When the (001) surface of Fe8Al2Si (space group C2/m) (5.3 Å film) is calculated with SevenNet-0 (machine-learned potential), the surface energy is 2.29 J/m². We ran DFT-LDA on the (110) surface of VWMoRu (space group F-43m, cubic) (10.8 Å thick film) and found that its work function is 5.05 eV.